Simulation summary

## Br-passivated 2×1 Si(100) surface with each dimer atom capped by a single Br, one impact of a neutral 5 eV Cl atom, incident along the normal, aimed at a point 0.1 Å from the highest Si atom, on a line that passes 0.77 Å from Br 2.1 Å above the top and 0.10 Å from Si at the top, slab at 0 K, at the moment of the greatest force on the projectile
r2SCAN+rVV10 on r2SCAN geometries results
remark: not checked against measurements; one trajectory, not a mean
system potential energy measured from that of the unperturbed target and the free projectile: 2.84 eV

## (0001) surface of α-quartz SiO2 with 9.7 geminal silanols per nm², after 6.3 OH/nm² have been substituted by F, one impact of a neutral 50 eV Ar atom, incident along the normal, on a line that passes 0.42 Å from F at the top and 1.70 Å from H 0.1 Å below the top, slab at 0 K, at the moment of the greatest force on the projectile
RPBE on r2SCAN geometries results
remark: not checked against measurements; one trajectory, not a mean
system potential energy measured from that of the unperturbed target and the free projectile: 18.06 eV